Calculated properties

At the DD-PBE0 on HSE06 geometries level, the complex formed by an yttrium substitutional on zirconium and an aluminum substitutional on zirconium in HZO [Pc, no. 7] (polar orthorhombic phase, Hf and Zr in alternate (001) planes, charge -1, spin 1/2, about C1 symmetry, nucleus: Y with 8 O at 2.14 to 3.04 Å, part of the defect, 2.58 Å from the atom with the most spin) (remark: this charge is never the stable one; the isotropic part lacks core polarization) shows an isotropic hyperfine constant a of yttrium-89 of 0.33 MHz and an anisotropic ⁸⁹Y hyperfine parameter b (A∥ = a + 2b) of -0.90 MHz. At the ωB97X-D3(BJ) level, the gas-phase protolysis Ti(NH2)3F + NH3 → Ti(NH2)4 + HF shows a r(Ti–N) for the bond formed in the first product of 1.89 Å, a Mayer bond order between the newly bonded Ti and N atoms in the first product of 1.06, a q_Hirshfeld(Ti) in product 1 of 0.58 e, a length of the newly formed H–F bond in the second product of 0.93 Å and a Mayer bond order of the second product's new hydrogen–fluorine bond of 0.97. At the HSE06 on r2SCAN geometries level, Ni on In's site at the P core of the perfect 60° dislocation in InP [F-43m] (Burgers vector 1/2⟨110⟩, line along ⟨110⟩, glide plane (111), core structure: glide set, with a 5/7 ring and a single period, one defect per 16.7 Å of line) (remark: the same calculation in r2SCAN missed its lab check in Si; includes the potential of a charged line, which depends on the cell) shows a binding energy to the dislocation, positive if they attract, Fermi level 63% of the way up the gap, charge +1 at the core and -1 in the bulk of 0.94 eV and an Eb to the dislocation (q = -1, Eb > 0 attractive) of 0.20 eV. At the DFT (r2SCAN) level, the complex formed by an oxygen interstitial and a hafnium substitutional on aluminum in alpha-alumina (ground-state structure at each charge state q) (remark: the supercell may bias an open shell's anisotropy; not checked against measurements) shows a strain derivative of the defect formation energy, dE_f/dε, for biaxial tension in the (001) plane, q = +2, EF at the VBM of -408 meV/%, a lowest slope of formation energy vs. tensile strain among defect orientations, uniaxial stress along [100], charge +2, Fermi level at the valence band maximum of -170 meV/% and a max. dE_f/dε over orientations (uniaxial stress ∥ [100], tensile ε > 0, q = +2, EF = E_VBM) of -127 meV/%.